crystal; case; functional; remark; ferroelectric switching barrier [meV per formula unit]
titanium-doped HfO2 in the polar Pca2_1 phase, Ti on 6.25% of cation sites; (111) film at +2% biaxial strain, one quasi-random Hf30Ti2O64 cell, lowest unconstrained path found for polarization reversal in 32 formula units; PBEsol; not checked against measurements; 35.0